Simulation summary

| Compound | Symmetry | Case | Functional | Energy to give off solid Rh [eV per Rh atom] | First-stage gravimetric rhodium release capacity [%] |
|---|---|---|---|---|---|
| YRhTe | F-43m | species: Rh, start: crystal | DFT (r2SCAN) | 0.37 | 10.7 |